1. MoCp2Cl2 adsorbed on Mo(110) precovered with 24.0 B per nm², A = 1.75 nm²: rev-vdW-DF2 (remark: the search may have missed a lower arrangement of the layer) shortest bond from adsorbate Cl to surface B 1.90 Å, longest Mo-C bond length within the adsorbate 2.40 Å, longest C-C bond length within the adsorbate 1.44 Å, longest Mo-Cl bond length within the adsorbate 2.55 Å